{"compound": "hydroxylated monoclinic ZrO2(-111), with 4.5 bridging OH per nm²", "system": "Ru atom (bonded to 10 C) of intact adsorbed Ru(EtCp)2, coverage 0.75 per nm²", "method": "PBEsol ΔSCF on r2SCAN+rVV10 geometries", "remark": "its lab check passed, but had no case like this; its calibration, in a metal, may not carry over; less sure for a transition metal in a compound", "core-level Ru 3d5/2 binding energy (from the vacuum level of the adsorbate-free surface, calibrated to one measured line) [eV]": 284.92}
{"compound": "RuAl(110) (clean surface)", "system": "surface Ru atom (bonded to 6 Al and 4 Ru, and to C and Co of the adsorbate; level with the adsorbate-free surface's top heavy atom) beside intact adsorbed dicobalt hexacarbonyl tert-butylacetylene, coverage 1.00 × 10¹⁴ cm⁻²", "method": "r2SCAN ΔSCF on r2SCAN+rVV10 geometries", "remark": "its lab check passed, but had no case like this; partly dissociated, with a bond stretched by over 18%; its calibration, in a metal, may not carry over; at best metastable, as a reacted form is lower", "core-level Ru 3d5/2 binding energy (from the Fermi level, calibrated to one measured line) [eV]": 278.96}
{"compound": "(2×2)-O/Ru(0001) (0.25 ML, hcp hollow)", "system": "surface Ru atom (bonded to 9 Ru, and to Br of the adsorbate; 1.2 Å below the adsorbate-free surface's top heavy atom; one of 2 alike) beside reacted TiBr4 (split into Br3Ti (on O and Ru) and Br (on Ru)), coverage 0.99 × 10¹⁴ cm⁻²", "method": "PBEsol ΔSCF on r2SCAN+rVV10 geometries", "remark": "its lab check passed, but had no case like this; other products may be lower", "core-level Ru 3d5/2 binding energy (from the Fermi level, calibrated to one measured line) [eV]": 279.62, "core-level Ru 3d5/2 binding-energy shift (relative to the substrate's own line) [eV]": -0.37}
{"compound": "bare β-Si3N4 (0001) surface", "system": "Ru atom (bonded to 7 C, and to N and Si of the surface) of intact adsorbed RuCp2, coverage 0.67 × 10¹⁴ cm⁻²", "method": "HSE06 ΔSCF on r2SCAN+rVV10 geometries", "remark": "its lab check passed, but had no case like this; the surface is metastable, as it has a lower form; partly dissociated, with a bond stretched by over 18%; its calibration, in a metal, may not carry over; less sure, as electrons probably drifted into a level that the hole pulls down; less sure for a transition metal in a compound", "core-level Ru 3d5/2 binding energy (from the vacuum level of the adsorbate-free surface, calibrated to one measured line) [eV]": 286.71}
{"compound": "bare GaN(10-10)", "system": "Ru atom (bonded to 9 C, and to Ga of the surface) of intact adsorbed RuCp2, coverage 1.01 per nm²", "method": "PBEsol ΔSCF on r2SCAN+rVV10 geometries", "remark": "its lab check passed, but had no case like this; partly dissociated, with a bond stretched by over 18%; its calibration, in a metal, may not carry over; less sure for a transition metal in a compound", "core-level Ru 3d5/2 binding energy (from the vacuum level of the adsorbate-free surface, calibrated to one measured line) [eV]": 285.32}